Crystal & Space group & Case & Theory & Remark & Result & experiment \\
\hline
alpha-bismuth(III) oxide & P2$_{1}$/c, No. 14 & biaxially strained by +1.6% in the (001) plane & GW (G₀W₀@PBEsol) & - & calculated direct gap E$_{g}$,dir 3.409 eV & unstrained Bi2O3 (β, tetragonal, P-421c): band gap = 2.58 eV \\
ordered Sr$_{0.5}$Ca$_{0.5}$O & I4$_{1}$/amd, No. 141 & uniaxially strained by +1.5% along [110] & r²SCAN+D3(BJ)-ATM & - & strain energy per atom 1.728 meV per atom; σ$_{uniaxial}$ (tensile > 0) 2.391 GPa & - \\
ditantalum silicide (Ta$_{2}$Si) & P$\bar{3}$m1, No. 164 & biaxially strained by -3% in the (10$\bar{1}$0) plane & HSE06 hybrid DFT & - & DOS within ~0.2 eV of E$_{F}$ 0.277 states/eV per atom; avg. Fermi velocity v$_{F}$ 6.178 10⁵ m/s; strain energy per atom 14.78 meV per atom; mean in-plane stress σ$_{∥}$ (positive = tensile) -5.198 GPa & - \\
RbKCaSnO4 & P2/m & +1.5% biaxial strain in the (001) plane & HISS & - & calculated direct gap E$_{g}$,dir 4.569 eV & - \\
copper aluminum disulfide (CuAlS$_{2}$) & P6$_{3}$/mmc, No. 194 & uniaxially strained by +2.4% along [11$\bar{2}$0] & r²SCANh & - & calculated E$_{gap}$ 2.4 eV & unstrained CuAlS2 (chalcopyrite, I-42d): band gap = 3.5 eV \\
Ruddlesden-Popper Ba2ZrO4 & I4/mmm & +4.5% shear strain between [110] and [001] & HSE06 hybrid DFT & - & calculated E$_{gap}$ 4.6 eV & - \\
ordered InP$_{0.8}$Sb$_{0.2}$ & Imm2, No. 44 & biaxially strained by -3.6% in the (100) plane & OFR2 & - & calculated E$_{gap}$ 0.5 eV & - \\
NiMo$_{2}$Si$_{2}$ & P4/mbm, No. 127 & - & DFT (PBEsol) & - & elastic tensor component C$_{33}$ 294.8 GPa; elastic tensor component C$_{44}$ 134.7 GPa; VRH Poisson's ratio 0.320; isotropic aggregate V$_{P}$ 6.856 km s⁻¹; aggregate shear-wave velocity V$_{S}$ 3.530 km s⁻¹; Debye temperature from elastic constants 498.9 K & - \\
Al$_{2}$Sc$_{2}$InYN$_{6}$ & Cm, No. 8 & strained +3% in shear between [001] and [010] & DFT (PBEsol) & without LO-TO splitting & highest phonon wavenumber at q = 0 (without LO–TO splitting) 666 cm⁻¹ & - \\
Ba2AuSb & Fm-3m & +1.5% biaxial strain in the (001) plane & r2SCAN meta-GGA & - & volume per atom 36 Å3/atom & - \\
Ba2MgSeO6 & Fm-3m & - & GAM & - & lowest ω$_{opt}$(Γ) (< 0 if imaginary) 133.8 cm⁻¹ & - \\
MnZnCl2 & C2/m & - & WC & - & net spin moment 0.0 μB per atom & - \\